With HSE, we obtain for Cs2AuCuTeSe [Cm] (1 + 1 superlattice) an average nearest-neighbor distance around Se (CN = 2) of 2.375 Å and an average nearest-neighbor distance around Te (CN = 2) of 2.537 Å.